Calculated properties

Within MACE-MPA-0 (machine-learned potential), neutral Rb on the Cs site in ordered Cs0.5Rb0.5H (space group #166) (28-atom cell, μ_i = μ_i(pure element)) is found to have an energy of formation of 0.01 eV.

A neutral Al-site vacancy in aluminum sulfide (Al2S3) (space group #167) (supercell of 30 atoms, under sulfur-rich conditions) was studied in SevenNet-l3i5 (machine-learned potential), where its energy of formation equals 2.35 eV.

Within PBEsol+D3, a neutral P-site vacancy (site 2 of 2) in In3P2As (space group #156) (24-atom cell, μ_i = μ_i(pure element)) (remark: doubtful: it includes the strain energy of another functional's geometry) is found to have an energy of formation of 2.34 eV.

A neutral P-site vacancy (site 1 of 5) in Al6InP5As2 (space group #44) (28-atom cell, μ_i = μ_i(pure element)) was studied in DFT (PBEsol), where its energy of formation equals 3.91 eV.

Within DFT (PBE), neutral As on the Ga site (site 1 of 2) in GaB6As (space group #5) (32-atom cell, μ_i = μ_i(pure element)) is found to have an energy of formation of -0.80 eV.

Within DFT (r2SCAN), a neutral N-site vacancy in AlGaNP (space group #25) (32-atom cell, μ_i = μ_i(pure element)) is found to have an energy of formation of 2.99 eV.

A neutral N vacancy (site 5 of 6) in Y3Sc2AlN6 (space group P3m1) (36-atom cell, from the pure elements) was studied in MACE-MPA-0 (machine-learned potential), where its energy of formation equals 3.02 eV.

Within PBE+D3, a neutral Al-site vacancy (site 4 of 4) in ordered AlAs0.25Sb0.75 (space group #8) (32-atom cell, μ_i = μ_i(pure element)) (remark: doubtful: it includes the strain energy of another functional's geometry) is found to have an energy of formation of 2.34 eV.

Within DFT (PBEsol), a neutral H interstitial in Ga3AsSb2 (space group P3m1) (24-atom cell, from the pure elements) is found to have an energy of formation of 1.21 eV.

Neutral Si on the Mo site in MoSiC2 (space group #115) (32-atom cell, μ_i = μ_i(pure element)) was studied in MACE-MPA-0 (machine-learned potential), where its energy of formation equals -0.79 eV.

Within MACE-MPA-0 (machine-learned potential), neutral interstitial H in AlB2-type yttrium diboride (supercell of 24 atoms, under yttrium-rich conditions) is found to have an energy of formation of 0.16 eV.

Neutral interstitial C in laitakarite (Bi4Se3) (supercell of 28 atoms, under selenium-rich conditions) was studied in DFT (LDA) (remark: doubtful: it includes the strain energy of another functional's geometry), where its energy of formation equals 4.04 eV.

Within DFT (PBE), a neutral Pt vacancy (site 1 of 3) in Pt3PdSi4 (space group Pm) (32-atom cell, from the pure elements) (remark: doubtful: it includes the strain energy of another functional's geometry) is found to have an energy of formation of 1.51 eV.

Within DFT (r2SCAN), a neutral Si interstitial in Co2Ni3Si10 (space group C2/m) (45-atom cell, from the pure elements) (remark: doubtful: it includes the strain energy of another functional's geometry) is found to have an energy of formation of 3.93 eV.

A neutral Se-site vacancy (next to 1 Al and 3 Ni) in Ni4AlLiSe8 (space group #119) (28-atom cell, μ_i = μ_i(pure element)) was studied in DFT (PBEsol), where its energy of formation equals 1.46 eV.

Within DFT (PBEsol), a neutral S-site vacancy in NaCl-type cadmium sulfide (supercell of 32 atoms, under cadmium-rich conditions) (remark: doubtful) is found to have an energy of formation of 1.10 eV.

A neutral Se-site vacancy (3-fold site) in a sheet of Sb4SSe2Te3 (20-atom cell, μ_i = μ_i(pure element)) was studied in PBE+D3(BJ) (remark: doubtful: it includes the strain energy of another functional's geometry), where its energy of formation equals 1.45 eV.

Within WC, a neutral native N interstitial in wurtzite gallium nitride (supercell of 36 atoms, under gallium-rich conditions) (remark: doubtful: it includes the strain energy of another functional's geometry) is found to have an energy of formation of 6.02 eV.

Neutral interstitial Li in ordered Hf0.5Zr0.5O2 (space group #51) (24-atom cell, μ_i = μ_i(pure element)) was studied in DFT (PBEsol), where its energy of formation equals 0.38 eV.

Within DFT (LDA), a neutral B-site vacancy in boron thiophosphate (BPS4) (space group #23) (biaxially strained by +2.4% in the (001) plane, supercell of 36 atoms, pure-element chemical potentials) (remark: doubtful: it includes the strain energy of another functional's geometry) is found to have an energy of formation of 3.88 eV.

Within DFT (PBEsol), neutral Ag on the Na site (site 1 of 2) in AgNa3S2 (space group #72) (24-atom cell, μ_i = μ_i(pure element)) is found to have an energy of formation of 1.80 eV.

Within DFT (PBE), a neutral Sn-site vacancy in SnCdPt2 (space group #187) (32-atom cell, μ_i = μ_i(pure element)) is found to have an energy of formation of 2.94 eV.

Within DFT (PBE), neutral Te on the Se site in TeSe2 (space group #96) (supercell of 24 atoms, under selenium-rich conditions) is found to have an energy of formation of -0.13 eV.

A neutral N-site vacancy (site 3 of 3) in Sc5YN6 (space group #164) (36-atom cell, μ_i = μ_i(pure element)) was studied in DFT (PBE) (remark: doubtful: it includes the strain energy of another functional's geometry), where its energy of formation equals 3.16 eV.